First-principles data

Q: What does r2SCAN, under hydrostatic pressure give for ZnBeSi$_{2}$N$_{4}$ in Pc?
A: The bulk modulus under hydrostatic pressure is 221 GPa.